Simulation summary

1. PbZnTe2 (P-6m2, No. 187), under 0.5 GPa pressure: PBE+D3(BJ) ΔV/V -2.862 %
2. Ge2Si5C5 (P3m1, No. 156), under 2 GPa pressure: r2SCAN+rVV10 ΔV/V -2.692 %
3. K6IrCrF12 (R-3m, No. 166), under 8 GPa pressure: PBE ΔV/V -13.48 %
4. AuGaTe2 (R-3m, No. 166), under 4 GPa pressure: PBE ΔV/V -5.516 %
5. SiGe (P3m1), at 3 GPa: PBE ΔV/V -3.619 %
6. Pd2Ge (P63/mmc, No. 194), under 3 GPa pressure: PBE ΔV/V -1.941 %
7. La2Y2Si3 (P-6m2), at 4.5 GPa: r2SCAN ΔV/V -7.398 %
8. PbSb2O6 (lead metaantimonate) (R-3m, No. 166), under 3 GPa pressure: PBE ΔV/V -2.415 %
9. ThCr2Si2-type KNi2Se2 (I4/mmm, No. 139), under 3 GPa pressure: PBE ΔV/V -6.490 %
10. HfTi2NiSi4 (Pm, No. 6), under 10 GPa pressure: PBEsol ΔV/V -7.192 %
11. Y2Ti2O5S2 (YTOS) (I4/mmm, No. 139), under 8 GPa pressure: PBEsol ΔV/V -4.736 %
12. Ta2NbCo9 (P4/mmm), at 5 GPa: PBE ΔV/V -1.949 %
13. Cd3B2Pb3C2 (P-6m2, No. 187), under 4 GPa pressure: PBE ΔV/V -5.349 %
14. SrAg2Si2 (I4/mmm, No. 139), under 1 GPa pressure: PBE ΔV/V -1.343 %
15. SrTiN2 (P4/nmm, No. 129), under 20 GPa pressure: PBEsol ΔV/V -11.29 %
16. In2GaAlS6 (R3), at 4 GPa: PBE ΔV/V -4.684 %